bixbyite In2O3 (Ia-3), interstitial F atom complexed with a Mo-for-In substitution, charge 0, spin 1, on the In site with 6 O at a mean 2.19 Å, about C1 symmetry, nucleus: Mo with 6 O at 1.96 to 2.17 Å and 1 F at 2.07 Å, part of the defect and with the most spin by r2SCAN on HSE06 geometries (remark: transition-metal guests' couplings missed their lab check; the orbital term is left out, and may be large) -> isotropic ⁹⁵Mo hyperfine coupling a 81.3 MHz, axial ⁹⁵Mo hyperfine coupling b (A∥ = a + 2b) -10.2 MHz